First-principles data

Calculations on GaAlAsP in #160 (plane: (0 0 1), along: 1 0 0) with r2SCAN yield a shear strength of the perfect crystal of 7.6 GPa and a shear strain corresponding to the ideal shear strength of 30 %.